DFT results

Within OFR2, a (110) slab of silver chloride (#136) (12.5 Å thin film) (remark: doubtful: it includes the strain energy of another functional's geometry) is found to have a surface energy of 0.15 J/m2. A neutral missing Ge atom (V_{Ge}) (next to 3 Si and 1 Sn) in SnGe₃Si (#8) (30-atom host supercell) was studied in HISS, where its density of states within about 0.4 eV of the Fermi level equals 0.164 states/eV per atom.